formula	space group	method	CBM effective mass [mₑ]
Nb2Cu3K3S8	C2/c	r2SCAN+rVV10	4.20
Cs2RbAg3Bi2	R-3m	r2SCAN+rVV10	0.38